When the (110) face of MnTi₂Zr (P4/mmm) (6.4 Å film) is calculated with HSEsol, the calculated band gap is 0.00 eV. When rock-salt yttrium monoantimonide (Fm3̄m) is calculated with DFT (LDA), the calculated band gap is 0.00 eV.